Crystal, Space group, Theory, Remark, Energy of formation [eV per atom], measured
CuPt-ordered In0.5Ga0.5P, R3m, r²SCAN, -, -0.40, -
HgAgS, Cmcm, PBEsol, -, 0.12, -
ordered InP0.5Sb0.5, P-4m2, PBEsol, -, -0.09, -
NaCl-type tin monosulfide, -, rev-vdW-DF2, -, -0.57, SnS (Pnma): formation enthalpy -100 kJ/mol (298 K)
GaSc2N3, I4/mmm, PBEsol, -, -1.40, -
PbZnY, F-43m, PBEsol, -, -0.28, -
ScC2, P6/mmm, PBE, -, 0.35, -
ordered Sc0.5In0.25Al0.25N, R-3m, LAK, doubtful: it includes the strain energy of another functional's geometry, -1.27, -
WTiN2, P-6m2, rSCAN, -, -1.20, -
Ga2Al2La, P-3m1, r²SCAN, -, -0.41, -
TiZrSi, R3m, LDA, -, -0.28, -
B2 IrLu, -, LDA, -, -0.89, "formation enthalpy -171 kJ/mol (298 K, high temperature calorimetry)"